| compound | theory | adsorption zero-point energy difference, adsorbed minus free state [eV] | Bader charge on the adsorbate (net) [e] | Δφ on adsorption at 0.97 nm² per adsorbate [eV] | ω_max of the adsorbate (harmonic) [cm-1] |
|---|---|---|---|---|---|
| C2H4 on Si-terminated TiSi(210) (b < c < a setting) | rev-vdW-DF2 | 0 | -0.79 | -0.27 | 3076 |